| Crystal | Case | Method | Remark | Maxwellian-averaged ionization rate coefficient at an electron temperature of 2 eV [m³/s] | Maxwellian-averaged ionization rate coefficient at an electron temperature of 3 eV [m³/s] | Maxwellian-averaged ionization rate coefficient at an electron temperature of 5 eV [m³/s] | Maxwellian-averaged ionization rate coefficient at an electron temperature of 10 eV [m³/s] |
|---|---|---|---|---|---|---|---|
| gaseous Mg(OEt) | name: ethoxomagnesium | binary-encounter-Bethe (BEB) theory on G0W0 levels//ωB97X-D3(BJ) | not checked against measurements | 8.7e-16 | 4.8e-15 | 2.3e-14 | 9.6e-14 |